Calculated properties

Crystal & System & Method & Remark & Result \\
\hline
CH$_3$NCCH(ads) → CH$_2$NCCH(ads) + H(ads) on Al/Cu-terminated θ-CuAl$_2$(101) & - & rev-vdW-DF2 & not checked against measurements & reaction energy at infinite separation of the adsorbed species 0.64 eV \\
elementary step Si$_2$H$_6$* → SiH$_3$SiH$_2$* + H* on RuSi(110) (CsCl structure, Ru/Si termination) precovered with 14.4 Si nm⁻² & 0.97 nm² cell & optB88-vdW//rev-vdW-DF2 & not checked against measurements; the surface itself rearranges & reaction energy at infinite separation of the adsorbed species -0.60 eV \\
H-terminated 4H-SiC(0001) (one H per surface Si atom) & etch step (*C)3Si• + FNO(g) → (*C)3SiF + NO(g) (the dangling bond taking F from FNO), 0.98 nm² cell & r2SCAN+rVV10 & not checked against measurements; on the hexagonally stacked one of this polytype's two terraces & net energy change from isolated reactants to isolated products -3.71 eV; desorption energy E$_{des}$ of the volatile product 0.10 eV \\
reaction MoH(Cp)* → MoH* + (Cp)* on Si-terminated Mo5Si3(110) & - & r2SCAN+rVV10//rev-vdW-DF2 & this method puts whole depositions too far uphill & reaction energy at infinite separation of the adsorbed species 2.55 eV \\
reaction cyclo[C(CHC)CCHCHCH]* → cyclo[CCCHCHCH]* + CHC* on Al-terminated Ni2Al3(10-11) & - & RPBE//rev-vdW-DF2 & not checked against measurements & reaction energy at infinite separation of the adsorbed species 0.16 eV \\
adsorbed Si$_3$H$_8$ → adsorbed SiH$_3$SiHSiH$_3$ + adsorbed H on Ni/Si-terminated NiSi(111) bearing 0.6 iPr-dad ligands per nm² & 1.54 nm² cell, iPr-dad: 1,4-diisopropyl-1,4-diazabutadiene & rev-vdW-DF2 & not checked against measurements; an adsorbed state may be short-lived & reaction energy at infinite separation of the adsorbed species -1.34 eV \\
reaction [CH3][N]1[SiH]2[N]([CH3])[C]12[CH3]* → [CH3][N]1[Si]2[N]([CH3])[C]12[CH3]* + H* on Ni(111) & - & r2SCAN+rVV10//rev-vdW-DF2 & not checked against measurements & reaction energy at infinite separation of the adsorbed species -0.25 eV \\
Ge(110) terminated with one F per outermost Ge atom & etch step (*Ge)(*GeF)GeF2 + F(g) → (*Ge)GeF3 + *GeF• (F• breaking the Ge-Ge chain bond; once the site has reacted with 1 F2), 1.36 nm² cell & r2SCAN+rVV10 & not checked against measurements & reaction energy relative to the separated reactants -3.31 eV; product energy relative to the isolated reactants, at the most favourable site found -3.38 eV \\
amorphous AlN & reaction Al-N + CH3OH → Al-OCH3 + H-N of one molecule with one Al-N bond, mean over 3 typical bonds & PBE0-D3(BJ) on r2SCAN+rVV10 geometries & the same calculation in r2SCAN+rVV10 missed its lab check on reaction energies; a learned potential made the glass; the search is unsure in glasses with a metal; many such bonds gave no path; at some sites the attacked bond doesn't fully break & overall reaction energy from the free gas molecule and guest-free glass to the product (negative if downhill) 4.15 eV \\
reaction CH$_3$CH$_2$I* → C$_2$H$_5$* + I* on Ru(0001) precovered with 1.3 COD per nm² & 1.59 nm² cell, cod: 1,5-cyclooctadiene & rev-vdW-DF2 & not checked against measurements & reaction energy at infinite separation of the adsorbed species -1.56 eV \\
low-k organosilicate glass (SiCOH) with a 1:1 CH3:Si ratio (Si$_{22}$C$_{22}$O$_{33}$H$_{66}$ supercell) & reaction Si-O + CH3OH → Si-OCH3 + H-O of one molecule with one Si-O bond, at one 1.63 Å bond picked as typical, with the attacked Si bonded to 3 O and 1 C, and the leaving O to 2 Si at an angle of 130° to the bond & PBE0-D3(BJ) on r2SCAN+rVV10 geometries & the same calculation in r2SCAN+rVV10 missed its lab check on reaction energies; the glass is a bond-switching model & overall reaction energy from the free gas molecule and guest-free glass to the product (negative if downhill) 0.16 eV \\
formation of CHC* and adsorbed atomic carbon from CCHC* on rhodium (111) precovered with C at an areal density of 4.0 at./nm² & 1.01 nm² cell & r2SCAN+rVV10//rev-vdW-DF2 & not checked against measurements; the layer rearranges into a higher form than its reference, and a lower one may exist; the slab's lower magnetic state isn't used & reaction energy at infinite separation of the adsorbed species 0.48 eV \\
reaction ZrCp2* → Zr(cyclo[CCHCHCHCH])(Cp)* + H* on Al-terminated D023-ZrAl3(110) & - & r2SCAN+rVV10//rev-vdW-DF2 & this method puts whole depositions too far uphill; an adsorbate's ring lies on the surface, and has nearly left its metal & reaction energy at infinite separation of the adsorbed species -0.37 eV \\
H-elimination step cyclo[CH$_2$CH$_2$CH$_2$CH$_2$CHCH]* → cyclo[CH$_2$CH$_2$CH$_2$CHCHCH]* + H* on an Ir(100) slab & - & RPBE//rev-vdW-DF2 & not checked against measurements & reaction energy at infinite separation of the adsorbed species -0.39 eV \\
amorphous SiO$_2$ with 1.4 free OH per nm² & ligand transfer O* + Hacac → O-H* + acac*, which hands acac to a top Si atom (originally bonded to 4 O), 1.45 nm² cell & rev-vdW-DF2//r2SCAN+rVV10 & not checked against measurements; another Si also takes a fifth neighbour, which the equation doesn't show; one patch of a glass that a learned potential made; the site is in a strained three-membered ring; the surface is metastable, as it has a lower form & reaction energy from the separated reactants to the product, in the surface's lowest form found -1.88 eV \\
Si$_{27}$C$_{18}$O$_{45}$H$_{54}$ model of porous organosilicate glass (SiCOH) with two methyls for every three silicon atoms & reaction Si-O + H2S → Si-SH + H-O of one molecule with one Si-O bond, at one 1.63 Å bond picked as typical, with the attacked Si bonded to 3 O and 1 C, and the leaving O to 2 Si at an angle of 143° to the bond & rev-vdW-DF2 on r2SCAN+rVV10 geometries & the same calculation in r2SCAN+rVV10 missed its lab check on reaction energies; the glass is a bond-switching model & overall reaction energy from the free gas molecule and guest-free glass to the product (negative if downhill) 0.71 eV \\
Co(CH$_2$CHCH$_2$)(CO)$_3$* fragmentation step giving Co(CH$_2$CHCH$_2$)(CO)$_2$* + CO* on a CoSi$_2$(110) slab with an Co/Si mixed termination & - & rev-vdW-DF2 & this method puts whole depositions too far uphill; an adsorbed state has a lower form, perhaps behind a barrier & reaction energy at infinite separation of the adsorbed species -2.67 eV \\
reaction dmap* + HI* → Hdmap* + I* on Cu(111) & Hdmap: 1-dimethylamino-2-propanol, dmap: 1-dimethylamino-2-propoxide & r2SCAN+rVV10//rev-vdW-DF2 & not checked against measurements & reaction energy at infinite separation of the adsorbed species -1.29 eV \\
the reaction Si2H6* → 2 SiH3* on Mo(321) precovered with 10.8 F per nm² & 1.11 nm² cell & optB88-vdW//rev-vdW-DF2 & not checked against measurements; an adsorbate has partly split; an adsorbed state may be short-lived; it may split as it lands; the layer rearranges into a higher form than its reference, and a lower one may exist & reaction energy at infinite separation of the adsorbed species -0.43 eV \\
the reaction Ru(CH3)Cl3* + H* → RuCl3* + CH4* on Al/Ru-terminated RuAl(110) & - & r2SCAN+rVV10//rev-vdW-DF2 & this method puts whole depositions too far uphill; the slab's lower magnetic state isn't used & reaction energy at infinite separation of the adsorbed species 0.78 eV \\
fluorinated α-Al2O3(0001), with 15.3 F per nm² & ligand transfer F* + Al(CH3)3 → CH3* + AlF(CH3)2, which hands CH3 to a top Al atom (originally bonded to 3 O and 3 F; already with 1 CH3 in place of as many F), 1.37 nm² cell & RPBE//r2SCAN+rVV10 & not checked against measurements; a surface atom is also pulled from its site; other bonds change too; the product has a lower form & energy of reaction between the separated reactants and the separated products 1.52 eV; desorption energy of the volatile product 0.89 eV \\
zb-ZnS(110), bare & etch step F2(g) → F (on 1 S) + F (on 1 Zn) (F2 breaking its F-F bond), 1.22 nm² cell & r2SCAN+rVV10 & not checked against measurements & reaction energy relative to the separated reactants -3.37 eV \\
adsorbate-free TiN(100) & reaction CoCp2 → Co(C5H5)* + C5H5* (dissociative adsorption), 1.16 nm² cell & RPBE//r2SCAN+rVV10 & not checked against measurements & energy change from the separated reactants to the product, at the best site located -0.75 eV \\
hydroxylated monoclinic HfO$_2$(-111) with 2.3 terminal and 2.3 bridging OH/nm² & reaction O-H* + Ni(iPr-amd)2 → O-Ni(iPr-amd)* + HiPr-amd (first ligand exchange; iPr-amd = N,N'-diisopropylacetamidinato), 1.31 nm² cell & ωB97M-V//r2SCAN+rVV10 & not checked against measurements & E(separated products) − E(separated reactants) -1.31 eV; energy of reaction from isolated reactants to isolated products, at the best site identified -1.48 eV; ΔE$_{rxn}$ from the separated reactants to the adsorbed products, prior to desorption -1.93 eV; desorption energy of the gas-phase product 0.61 eV \\